Formula & Symmetry & Case & Theory & CBM depth below vacuum [eV] \\
\hline
ScAlN2(010) surface & Pna2_1 & 10.3 Å thin film & HSE06 & 1.67 \\